First-principles data

compound	space group	case	theory	mean density of states in a window of roughly ±0.4 eV centred on EF [states/eV per atom]
Pt7Sn	Fm-3m	Ir substituting for Pt (next to 12 Pt), 1 in 28	HSE06	0.736